First-principles data

amorphous mixed oxide of indium, gallium and zinc in the atomic proportions 1:2:1, Ga atom (with a share of the trapped electrons; neighbours O at 1.95, 2.01 and 2.14 Å; nearest metal Zn at 2.51 Å; 1.68 Å from the defect) at an O vacancy (charge 0; the missing O was bonded to 1 In, 1 Ga and 1 Zn; nearest metals Ga at 1.7 Å, Zn at 1.7 Å, In at 2.9 Å, Ga at 3.1 Å and Ga at 3.2 Å); r²SCAN (remark: such values missed their lab check; a learned potential made the glass; includes a lasting rearrangement of the glass); ⁷¹Ga quadrupolar coupling constant C_Q -33.6 MHz; electric-field-gradient (EFG) asymmetry η 0.73